rock salt AlN with compensating vacancies on 4.17% of the cation sites and compensating vacancies on 4.17% of the N sites, no applied stress or strain, modeled with an Al46N46 cell
functional: DFT-LDA
lattice parameter a: 4.023 Å

Lu-substituted Al0.83Sc0.17N in the zinc blende structure, with a Lu cation site fraction of 16.7%, relaxed lattice parameters and positions (zero stress), one Al32Sc8Lu8N48 SQS, no configurational averaging
functional: DFT (PBEsol)
remark: not checked against measurements
lattice parameter a: 4.571 Å

TiN (Fm-3m), under a constant hydrostatic pressure of 4 GPa
functional: DFT (r2SCAN)
lattice parameter a: 4.213 Å
expt.: TiN (NaCl type, Fm-3m) at ambient pressure: a = 4.241 Å (298 K, 50.0 at.% N)

La,Si-codoped polar orthorhombic (Pca2_1) ZrO2 with La on 6.25% and Si on 3.12% of the cation sites and compensating vacancies on 1.56% of the O sites, relaxed lattice parameters and positions (zero stress), one Zr29La2SiO63 SQS, no configurational averaging
functional: r²SCAN+rVV10
remark: not checked against measurements
lattice parameter a: 5.284 Å
b: 5.104 Å
c-axis length: 5.130 Å

Rh2P (Fm-3m)
functional: RPBE
lattice parameter a: 5.576 Å
expt.: a = 5.516 Å

polar orthorhombic (Pca21) Hf0.5Zr0.5O2 with S on 6.25% of the anion sites, relaxed lattice parameters and positions (zero stress), one Hf16Zr16O60S4 SQS, no configurational averaging
functional: DFT (r2SCAN)
remark: not checked against measurements
lattice parameter a: 5.339 Å
b: 5.098 Å
c-axis length: 5.127 Å

layered hexagonal (held flat) GaN with Sc on 8.33% of the cation sites, clamped to the wurtzite phase's (0001) plane at +3% biaxial strain, one quasi-random Ga44Sc4N48 cell
functional: DFT-LDA
remark: not checked against measurements
lattice parameter a: 3.275 Å
c-axis length: 4.702 Å

Ga-substituted AlN in the zinc blende structure, with a Ga cation site fraction of 16.7%, relaxed lattice parameters and positions (zero stress), one Al40Ga8N48 SQS, no configurational averaging
functional: r²SCAN+rVV10
lattice parameter a: 4.386 Å

wurtzite AlN with Sc on 16.7% of the cation sites, with the dopants filling adjacent basal planes in turn, stress-free, Al40Sc8N48 cell
functional: DFT (r2SCAN)
lattice parameter a: 3.172 Å
c-axis length: 5.065 Å

TiO2 (rutile phase, 8-f.u. supercell, 2 Ti replaced with Zr), one special quasirandom structure, relaxed to zero stress, P1, a ≤ b in the ideal rutile setting
functional: r²SCAN+rVV10
remark: not checked against measurements
lattice parameter a: 4.662 Å
lattice constant b: 4.663 Å
cell length c: 3.029 Å
cell volume per formula unit: 32.92 Å^3
max. cell-angle deviation from 90°: 0.2 degrees

wz-BeO with a cation-site Mg concentration of 25%, relaxed lattice parameters and positions (zero stress), one Be36Mg12O48 SQS, no configurational averaging
functional: r²SCAN+rVV10
remark: not checked against measurements
lattice parameter a: 2.844 Å
c-axis length: 4.504 Å

rutile TiO2 with 1 Ti replaced by Al and 1 O by F in a supercell of 8 formula units, lowest-energy arrangement considered, +2% biaxial epitaxial strain, (001) film, space group Cm, No. 8, ideal rutile axes ordered a ≤ b
functional: DFT-LDA
remark: not checked against measurements
lattice parameter a: 4.628 Å
lattice constant b: 4.628 Å
cell length c: 2.880 Å
cell volume per formula unit: 30.84 Å^3
max. cell-angle deviation from 90°: 0.8 degrees